4H-SiC in P63mc, B on C's site next to Si on C's site, 4H polytype, charge 0, spin 1/2, on the quasi-cubic site of C and the quasi-cubic site of C, about C1 symmetry, nucleus: Si with 3 C at 1.88 to 1.89 Å and 1 B at 1.98 Å, 1.98 Å from the atom with the most spin by r2SCAN on HSE06 geometries => net spin on the atom (in its Voronoi cell) 0.081 electrons
the gas-phase abstraction Ni(EtCp)2 + F → Ni(cyclo[C(CHCH3)CHCHCHCH])(EtCp) + HF by r2SCAN-D4//ωB97X-D3(BJ) (remark: the same calculation in ωB97M-V missed its lab check on transition metals' reaction enthalpies) => reaction enthalpy at 298 K -238.0 kJ/mol
wurtzite GaN in P63mc, Mn on Ga's site next to S on N's site, charge 0, spin 5/2, about Cs symmetry, nucleus: S with 3 Ga at 2.23 to 2.25 Å and 1 Mn at 2.33 Å, part of the defect, 2.33 Å from the atom with the most spin by DFT-HSE06 (remark: the isotropic part lacks core polarization) => principal ³³S hyperfine value (smallest in size) 5.24 MHz, principal ³³S hyperfine value (middle in size) 5.35 MHz, principal ³³S hyperfine value (largest in size) 7.35 MHz
(110) facet of ZnF2, ligand transfer F* + AlCl(CH3)2 → Cl* + AlF(CH3)2, which hands Cl to a top Zn atom (originally bonded to 5 F; already with 1 Cl in place of as many F), 1.65 nm² surface cell by r2SCAN+rVV10 (remark: other bonds change too) => Bader charge of the reacting F atom at the transition state -0.86 e, Bader charge of the reacting Al atom at the transition state 2.50 e, Bader charge of the reacting Cl atom at the transition state -0.63 e
ferroelectric o-phase (Pca21) ZrO2 (001) layer between two grounded Ir (111) contacts, 8 cation layers, mismatch taken up by straining the fcc Ir, abrupt interfaces, no domain walls, P = 0 taken at cubic fluorite by RPBE on r2SCAN+rVV10 geometries (remark: the same calculation in r2SCAN+rVV10 missed its lab check; the electrode is strained by up to 6.2%; includes any change in the interface's bonding) => change in the electron barrier on polarization switching (pointing away from the electrode minus toward it) -0.01 eV
Si3H8* + I* → SiH3SiH2SiH2* + HI* on NbSi2(10-12) (Si termination, precovered with 5.2 I per nm²), surface cell area 1.53 nm² by rev-vdW-DF2 (remark: this method missed its lab check on clean surfaces' barriers; an adsorbed state may be short-lived; the barrier may be too high, as the path starts above the reactants' lowest state; the surface itself rearranges) => activation barrier from the separately adsorbed reactants 1.90 eV
CH3 adsorbed on the MeCp-precovered Ir(211) surface (1.6 MeCp/nm²), surface cell area 1.82 nm² by rev-vdW-DF2 (remark: this method missed its lab check on clean surfaces) => adsorption energy (negative if bound) -2.60 eV
rock-salt ZnO doped with 4.17 at.% Mn (cation basis), relaxed lattice parameters and positions (zero stress), one Zn46Mn2O48 SQS, no configurational averaging by DFT (LDA) (remark: not checked against measurements) => lattice constant a 4.218 Å
amorphous multicomponent oxide with In, Ga and Zn cations in a mole ratio of 10:1:1, In atom (with a share of the trapped electrons; neighbours O at 2.09, 2.13, 2.20 and 2.20 Å; nearest metal In at 2.88 Å; 2.76 Å from the defect) at interstitial H (charge -1; as a hydroxyl; nearest metals In at 2.7 Å, In at 2.8 Å, In at 2.8 Å, In at 3.0 Å and In at 3.0 Å) by DFT-r2SCAN (remark: such values missed their lab check, which had only other elements; a learned potential made the glass; metals trap two of the electrons, and in HSE06 such forms are almost never as stable as charge +1; includes a lasting rearrangement of the glass) => quadrupole coupling C_Q of ¹¹⁵In 219 MHz, field-gradient asymmetry η 0.78
hydroxylated α-cristobalite SiO2(101) with 4.9 single silanols per nm², reaction O-GaEt2* + OH → O-GaEt(OH)* + Et (ligand's substitution by a radical; following O-H* + GaEt3 → O-GaEt2* + C2H6; the grafted Ga is bonded to one O and one OH of the surface), 1.63 nm² surface cell by r2SCAN+rVV10 (remark: an electron probably moves on adsorption; the surface has already gained unpaired spins) => zero-point correction to the adsorption energy before reaction 0.09 eV
Ta2N in P-31m, no. 162, V_Ta–C complex by RPBE on rescaled r2SCAN geometries (remark: not checked against measurements; the lowest interstitial has a host atom off its site, which may take a high barrier to reach; in the undisturbed crystal it would dissolve less, bind to vacancies more strongly and perhaps move faster) => log10 of the vacancies per host atom needed to trap half of the C (100 °C) -2.8, log10 of the vacancies per host atom needed to trap half of the C (400 °C) -1.6, log10 of the vacancies per host atom needed to trap half of the C (800 °C) -1.1
N_Si–H complex near the SiO2/Si(001) interface (model 2), depth in a-SiO2 = 0.8 Å, relative to interface 1 by HISS (remark: one site in one model; one charge is only metastable; includes a wider rearrangement of the stack; its rebonding leaves an atom further out short of a bond; its depth differs with its charge; the same calculation in HSE06 missed its lab check) => transition level above valence band of Si (+2/0) -0.33 eV, transition level above valence band of Si (+1/0) -0.84 eV
NH2 adsorbed on Ru(10-15) already carrying 8.9 NH adsorbates per square nanometre, surface cell area 1.35 nm² by rev-vdW-DF2 => net Bader charge on the adsorbate -0.35 e, work function change on adsorption -0.14 eV, highest harmonic wavenumber of the adsorbate 3422 cm-1
amorphous multicomponent oxide with In, Ga and Zn cations in a mole ratio of 2:3:1, metal with a share of the trapped electrons at interstitial H (charge -1; with two electrons trapped on metals) by DFT-r2SCAN (remark: such values missed their lab check, which had only other elements; a learned potential made the glass; some sites may ionize in a larger cell; some sites aren't minima in HSE06; some sites include a lasting rearrangement of the glass; most sites are probably less stable than at charge +1) => size of the quadrupole coupling C_Q of ¹¹⁵In (mean over the 4 sites where it's bonded to 5 O) 246 MHz
HfO2 in Pca21, Ta on Hf's site next to Zr on Hf's site, charge 0, spin 1/2, about C1 symmetry, nucleus: Hf with 7 O at 2.04 to 2.25 Å, 3.52 Å from the atom with the most spin by DFT-HSE06 (remark: hardly checked against measurements for such a metal; the electron may be partly the host's own; the isotropic part lacks core polarization) => principal ¹⁷⁷Hf hyperfine value (smallest in size) 9.65 MHz, principal ¹⁷⁷Hf hyperfine value (middle in size) 10.3 MHz, principal ¹⁷⁷Hf hyperfine value (largest in size) 10.8 MHz
substrate-free film of 6 cation layers cut parallel to (10-10) from a wurtzite-type AlN crystal (P63mc), 3×2 cell with bare faces: 1 Ga substituted for Al, 92 Å² cell, dopants in the central layers by one-shot HSE06 on r2SCAN+rVV10 orbitals and geometries (remark: not checked against measurements; the k-mesh can miss a band edge) => ionisation energy (mean of both faces) 6.45 eV, electron affinity (mean of both faces) 2.49 eV, theoretical band gap (counting any surface states) 3.97 eV
bare Cu(110), Cl atom (bonded to 2 Cu of the surface) of the adsorbed product of the step MoCl5 → MoCl4* + Cl*, coverage 0.93 per nm² by r2SCAN ΔSCF on r2SCAN+rVV10 geometries (remark: its lab check passed, but had no case like this; the product may have lower forms) => core-level Cl 2p3/2 binding energy (from the Fermi level, calibrated to one measured line) 198.02 eV
the gas-phase dissociative ionization e⁻ + Co(C2Me2)(CO)2(NO) → Co(CO)2(NO) + MeC≡CMe⁺ + 2 e⁻, C2Me2: 2-butyne by PBE0-D3(BJ)//ωB97X-D3(BJ) (remark: not checked against measurements) => thermochemical threshold energy at 0 K 10.05 eV
reaction Ru(chd)(CO)3* → Ru(cyclo[CH2CHCHCHCHCH])(CO)3* + H* on Al-terminated RuAl(100) precovered with 22.3 Ru per nm², 1.61 nm² cell, chd: 1,3-cyclohexadiene by harmonic transition-state theory on r2SCAN+rVV10//rev-vdW-DF2 (remark: the same calculation in rev-vdW-DF2 missed its lab check on clean surfaces' barriers; the surface itself rearranges; may include the slab's own magnetism; the layer rearranges into a higher form than its reference, and a lower one may exist; an adsorbate's ring lies on the surface, and has nearly left its metal; it may split as it lands; the program warned about an electronic state; the search may have missed a lower arrangement of the layer; may be too fast, as any rise to the separated fragments isn't counted; further bonds break past the saddle) => log10 of the forward rate constant in s⁻¹ (200 °C) 10.8, log10 of the forward rate constant in s⁻¹ (300 °C) 11.2, log10 of the forward rate constant in s⁻¹ (400 °C) 11.4
RuCl2(CO)3 + HI → RuClI(CO)3 + HCl (gas-phase protonolysis) by PBE0-D3(BJ)//ωB97X-D3(BJ) (remark: the same calculation in ωB97M-V missed its lab check on transition metals' reaction enthalpies) => reaction enthalpy at 298 K -37.1 kJ/mol
N/Rh(111) with 5.4 N atoms nm⁻² adsorbed on the originally clean surface, reaction 1/2 N2(g) → N(surface), 0.75 nm² surface cell by RPBE//r2SCAN+rVV10 (remark: r2SCAN+rVV10 missed its lab check; r2SCAN+rVV10's magnetism here may be an artefact) => mean reaction energy (from zero up to this coverage) 0.10 eV, mean reaction energy (from 4.0 per nm² up to this coverage) 0.23 eV
TiSi2 in Cmcm, no. 63, vacancy-mediated migration of Bi, on the Si site, paired with a V_Si, axes a < c < b by RPBE on r2SCAN geometries (remark: not checked against measurements; activation energies built on it missed their lab check) => migration barrier (within the (010) plane) 1.19 eV, upper bound on the migration barrier (in all three dimensions) 2.70 eV, top of the highest hop in which the guest moves (above the lowest guest-vacancy pair) 0.39 eV
an O vacancy in amorphous In-Hf oxide (In:Hf = 5:1), mean over 5 sites with 4 In around the O site, Fermi level at the conduction band minimum, against ½O2 by DFT-HSE06 (remark: a learned potential made the glass; not checked against measurements) => formation energy (charge +2) 2.79 eV
2H-AlN, Y_Al-Zr_Al associate, charge -1, spin 1, about Cs symmetry, nucleus: Y with 5 N at 2.18 to 2.87 Å, part of the defect, 2.89 Å from the atom with the most spin by PBEsol on HSE06 geometries (remark: sensitive to the k-mesh) => net spin on the atom (in its Voronoi cell) 0.332 electrons